Measurements on HfO2 (phase not stated) find an electron affinity of 2.5 eV. The (001) surface plane of HfO₂ (space group Pbca, No. 61) (10.1 Å film) was studied in PBEsol, where its electron affinity equals 3.87 eV.